Σ3 (112)[1-10] symmetric tilt grain-boundary diffusion of the substitutional Ti–vacancy pair, vacancy on Ru sites, in CsCl-type RuAl; r2SCAN (remark: not checked against measurements; the defect's lowest form includes an antisite, and might come apart; not relaxed in its magnetic state); energy change on moving the defect from bulk RuAl to the boundary (negative if energetically favourable) -0.95 eV